* Sr3CuIrO6 [C2/c, No. 15], 600 K: r²SCAN κL 2.5 W/m-K, lattice thermal conductivity κ_pure of isotopically pure material 2.5 W/m-K, phonon thermal conductivity for a grain size of 100 nm 2.1 W/m-K, lattice contribution to the thermal diffusivity 0.88 mm²/s, CV 2.85 MJ/(m³ K), anharmonic linewidth/frequency (heat-capacity-weighted, %) 4.2
* CaZn2F6 [P-31m, No. 162], hole carriers: HSE06 + SOC Seebeck coefficient at 600 K and a carrier concentration of 1e+18 cm⁻³ 832 uV/K, Seebeck coefficient at 600 K and a carrier concentration of 1e+19 cm⁻³ 634 uV/K, Seebeck coefficient at 600 K and a carrier concentration of 1e+20 cm⁻³ 435 uV/K, Seebeck coefficient at 600 K and a carrier concentration of 1e+21 cm⁻³ 238 uV/K
* TlErS2 [R-3m, No. 166], electron transport: HSE06 Seebeck coefficient at room temperature and a carrier concentration of 1e+18 cm⁻³ -574 uV/K, Seebeck coefficient at room temperature and a carrier concentration of 1e+19 cm⁻³ -376 uV/K, Seebeck coefficient at room temperature and a carrier concentration of 1e+20 cm⁻³ -187 uV/K, Seebeck coefficient at room temperature and a carrier concentration of 1e+21 cm⁻³ -51 uV/K
* Mg2Al2Se5 [P-3m1, No. 164], hole carriers: r2SCAN + SOC maximum power factor per unit relaxation time (PF/τ) at room temperature 5.8 ×10¹⁰ W/(m K² s), maximum power factor per unit relaxation time (PF/τ) at 600 K 17 ×10¹⁰ W/(m K² s), maximum power factor per unit relaxation time (PF/τ) at 900 K 30 ×10¹⁰ W/(m K² s)
* BaBi2O5 [Cmcm, No. 63]: r²SCAN minimum bismuth–oxygen bond distance d_min 2.15 Å, minimum barium–oxygen bond distance d_min 2.71 Å
* LaAg3Se3 [R-3]: HSE06 + SOC intrinsic thermopower at 900 K with a scattering rate proportional to the density of states -948 uV/K
* LiSr3RuO6 [R-3c]: r²SCAN (remark: without LO-TO splitting) highest phonon wavenumber at q = 0 (without LO–TO splitting) 679 cm^-1
* NH4TiOF3 [Pma2, No. 28]: r²SCAN powder SHG coefficient 2.06 pm/V, maximum SHG coefficient d for parallel pump and harmonic polarizations 3.60 pm/V, Miller coefficient 0.198 pm/V
* neptunium dioxide [Fm-3m, No. 225]: r²SCAN position of the strongest Raman peak 441 cm^-1
* Ba3Mg2Cu2Sb4 [P-3m1, No. 164], electron transport: HSE06 + SOC Seebeck coefficient at room temperature and a carrier concentration of 1e+18 cm⁻³ -584 uV/K, Seebeck coefficient at room temperature and a carrier concentration of 1e+19 cm⁻³ -387 uV/K, Seebeck coefficient at room temperature and a carrier concentration of 1e+20 cm⁻³ -199 uV/K, Seebeck coefficient at room temperature and a carrier concentration of 1e+21 cm⁻³ -61 uV/K
* PrIn2Cl5 [Pnma]: r2SCAN+rVV10 square root of the per-axis mean-square displacement (MSD) of Pr at 298 K 0.122 Å, square root of the per-axis mean-square displacement (MSD) of In at 298 K 0.194 Å, square root of the per-axis mean-square displacement (MSD) of Cl at 298 K 0.154 Å
* scheelite-type ytterbium phosphate, 300 K: r²SCAN lattice thermal conductivity along the a axis within a single 100 nm grain 4.9 W/m-K, κL ∥ b (within one 100 nm grain) 4.9 W/m-K, κL along c in a single 100 nm grain 3.1 W/m-K
* SrHfTe3 [C2/m, No. 12], 600 K: r2SCAN+rVV10 frequency ω at which the normalized cumulative κL reaches 50% 27 cm^-1, frequency ω at which the normalized cumulative κL reaches 90% 84 cm^-1
* LuCuW2O8 [P2/c]: r²SCAN (remark: without LO-TO splitting) highest phonon wavenumber at q = 0 (without LO–TO splitting) 881 cm^-1
* ZnVO3 [Cmcm, No. 63]: r2SCAN+U minimum vanadium–oxygen bond distance d_min 1.65 Å, minimum zinc–oxygen bond distance d_min 1.90 Å
* ScNbCo2Bi2 [Pmn21, No. 31], hole carriers: HSE06 + SOC Seebeck coefficient at room temperature and a carrier concentration of 1e+18 cm⁻³ 501 uV/K, Seebeck coefficient at room temperature and a carrier concentration of 1e+19 cm⁻³ 306 uV/K, Seebeck coefficient at room temperature and a carrier concentration of 1e+20 cm⁻³ 136 uV/K, Seebeck coefficient at room temperature and a carrier concentration of 1e+21 cm⁻³ 49 uV/K
* Ba2Ag(BO3)2 [C2/m, No. 12]: r²SCAN V/N 14 Å³ per atom
* indium sulfide [R-3, No. 148]: r²SCAN square root of the per-axis mean-square displacement (MSD) of In at 298 K 0.104 Å, square root of the per-axis mean-square displacement (MSD) of S at 298 K 0.099 Å
* MgTi2O4 [I41/a, No. 88]: r2SCAN+U constant-volume specific heat capacity at 298 K 0.708 kJ/(kg K)
* K2Zn(H2P2O7)2·2H2O [P-1], electrons: r2SCAN + SOC Seebeck coefficient at 900 K and a carrier concentration of 1e+18 cm⁻³ -552 uV/K, Seebeck coefficient at 900 K and a carrier concentration of 1e+19 cm⁻³ -355 uV/K, Seebeck coefficient at 900 K and a carrier concentration of 1e+20 cm⁻³ -170 uV/K
* lucabindiite (KAs4O6Cl), hole carriers: HSE06 + SOC maximum power factor per unit relaxation time (PF/τ) at room temperature 25 ×10¹⁰ W/(m K² s), maximum power factor per unit relaxation time (PF/τ) at 600 K 39 ×10¹⁰ W/(m K² s), maximum power factor per unit relaxation time (PF/τ) at 900 K 43 ×10¹⁰ W/(m K² s)
* In4Sn3O12 [P1, No. 1]: r²SCAN band center of the strongest IR absorption 418 cm^-1, intensity of the strongest IR band 1301 km/mol, total IR intensity 13252 km/mol, maximum polar LO phonon wavenumber 715 cm^-1
* Ho3GaO6 [Cmc21, No. 36], 600 K: r²SCAN lattice thermal conductivity along the a axis 2.9 W/m-K, phonon thermal conductivity along b 2.5 W/m-K, lattice thermal conductivity along the c axis 3.7 W/m-K
* La3AgSiS7 [P63, No. 173], 600 K: r²SCAN frequency ω at which the normalized cumulative κL reaches 50% 45 cm^-1, frequency ω at which the normalized cumulative κL reaches 90% 94 cm^-1